{"formula": "scandium molybdenum technetium oxide (Sc₁₇Mo₃TcO₃₆)", "sg": "P1", "xc": "r2SCAN meta-GGA", "formation energy from the elements [eV per atom]": -3.38}
{"formula": "CsZr₂As₂N", "sg": "I4/mmm", "xc": "r2SCAN meta-GGA", "formation energy from the elements [eV per atom]": -1.15}
{"formula": "calcium hafnium nitride (CaHf₂N₃)", "sg": "P3̄m1", "xc": "r2SCAN meta-GGA", "formation energy from the elements [eV per atom]": -1.86}
{"formula": "K4Mg3ZnP4", "sg": "P-42m", "xc": "HSE06 hybrid DFT", "formation energy from the elements [eV per atom]": -0.68}
{"formula": "Ra2P2S6", "sg": "P21/c", "xc": "r2SCAN meta-GGA", "formation energy from the elements [eV per atom]": -1.36}
{"formula": "GeNb₆O₁₆", "sg": "C2/c", "xc": "r2SCAN meta-GGA", "formation energy from the elements [eV per atom]": -2.75}
{"formula": "copper zinc phosphide (Cu₁₇ZnP₉)", "sg": "I4̄m2", "xc": "revTPSS", "formation energy from the elements [eV per atom]": -0.03}
{"formula": "Au-Al compound AuAl", "sg": "C2/m", "xc": "r2SCAN meta-GGA", "formation energy from the elements [eV per atom]": -0.35, "expt.": "AuAl (phase not stated): formation enthalpy -18.5 kcal/mol (298 K)"}